Calculations on Ga-doped rutile TiO₂ with 2 Ga replacing Ti and 1 O vacancy per 8 formula units (lowest arrangement found, (101) film clamped to the lattice of RuO2, space group P1) with r2SCAN+rVV10 (remark: not checked against measurements; for one orientation of the dopants) yield a share of O in the valence band edge of 0.99, a share of Ti in the conduction band edge of 0.87, a share of O in the conduction band edge of 0.07 and a share of Ga in the conduction band edge of 0.05.
Calculations on the etch step (*Ge)(*GeH)2GeF + HF(g) + HF(g) → (*Ge)(*GeH)GeF2 + *GeH2 + HF(g) (HF breaking the Ge-Ge chain bond, with a second HF as the proton's relay) on Ge(110) with a single hydrogen atom chemisorbed on each first-layer germanium atom (1.36 nm² cell) with HSE06-D3(BJ)//r2SCAN+rVV10 with a ωB97M-V cluster correction (remark: not checked against measurements) yield a co-adsorption energy of both molecules before reaction (negative if bound) of -0.82 eV, a reaction energy (from the separated reactants to the separated products) of 0.47 eV, a reaction energy (from the separated reactants to the adsorbed products, before desorption) of 0.12 eV and a desorption energy of the gaseous product of 0.35 eV.
With B2GP-PLYP-D3(BJ)//ωB97X-D3(BJ), we obtain for the gas-phase dissociative ionization e⁻ + GaMeF2 → GaF2 + CH3⁺ + 2 e⁻ (remark: not checked against measurements) a thermochemical threshold energy at 0 K of 13.05 eV.
With r2SCAN-D4//PBE0-D3(BJ), we obtain for the gas-phase reaction In(NMe2) → InH + MeN=CH2 (remark: not checked against measurements) a reaction enthalpy at 298 K of 154.5 kJ/mol.
Calculations on a C atom (in a molecule with no bond to the surface; bonded to 2 O and C) of intact adsorbed acetic acid on β-Si3N4(0001) with 6.0 NH2 and 6.0 NH per nm² (coverage 0.67 per nm²) with PBEsol ΔSCF on r2SCAN+rVV10 geometries (remark: not checked against measurements; less sure, as electrons probably drifted into a level that the hole pulls down) yield a core-level C 1s binding-energy shift (relative to C bonded to 2 O and C in gaseous AcOH) of -2.40 eV.
Calculations on the 10 non-hydroxyl O atoms (those within 4 Å of the defect) at interstitial H (charge -1; as a hydroxyl; nearest metals Zn at 2.4 Å, Zn at 2.5 Å, In at 2.6 Å, In at 2.8 Å and In at 3.0 Å) in non-crystalline In–Ga–Zn oxide with [In]:[Ga]:[Zn] = 2:1:1 with r2SCAN meta-GGA (remark: not checked against measurements; a learned potential made the glass; metals trap two of the electrons, and in HSE06 such forms are almost never as stable as charge +1; without the cell's charged background, about 0.2 eV higher per unit of positive charge) yield a mean initial-state O 1s binding-energy shift (relative to the same atoms without the defect) of -0.10 eV.
With ωB97M-V/C-PCM//B3LYP-D4, we obtain for silicon oxidation by aqueous H₂O₂ in the cluster approximation (Si-Si bond of Si(SiH₃)F₂-SiH₃) (3 further explicit waters, etchant at 1 mol/L, multistep oxidation) (remark: this method missed its lab check; the change with temperature is unreliable) a log10 of the Eyring rate per bond in s⁻¹ (80 °C, 1 mol/L of etchant) of 0.1.
With DFT-LDA, we obtain for monoclinic (P21/c) HfO₂ where Gd occupies 3.12% of the cation sites and F occupies 1.56% of the anion sites (stress-free, one quasi-random Hf31GdO63F cell) (remark: not checked against measurements) a shortest edge of the pseudocubic cell of 5.064 Å, a middle edge of the pseudocubic cell of 5.150 Å and a longest edge of the pseudocubic cell of 5.227 Å.